Q: What does HSE06 on r²SCAN geometries give for an H atom (neighbours Ga at 1.55 Å (which has 3 O); nearest O at 2.68 and 2.81 Å) at an O vacancy holding one H (charge +1; as H on metal; the missing O was bonded to 3 In and 1 Ga; nearest metals Ga at 1.9 Å, In at 2.5 Å, In at 2.5 Å, In at 2.6 Å and Ga at 3.3 Å) in InGaZnO4 (amorphous, low density, 5.53 g/cm³) (remark: such values missed their lab check, which had only other elements; a learned potential made the glass)?
A: The ²H quadrupolar coupling constant (C_Q) is 0.083 MHz and the electric-field-gradient (EFG) asymmetry η is 0.05.

Q: What does PBEsol on HSE06 geometries give for aluminum incorporated on the silicon sublattice (Al_Si) in quartz (SiO2) [P3_221, trigonal] (charge 0, spin 1/2, about C1 symmetry, nucleus: O with 1 Si at 1.59 Å and 1 Al at 1.69 Å, 2.76 Å from the atom with the most spin) (remark: HSE06, which gave the structure, may spread the hole too far)?
A: The ¹⁷O Fermi contact term is -2.31 MHz, the ¹⁷O anisotropic HFCC A_aniso (A∥ = A_iso + 2A_aniso) is -14.4 MHz, the quadrupolar coupling constant χ of oxygen-17 is -2.97 MHz and the net spin within the atom's Voronoi cell is 0.094 electrons.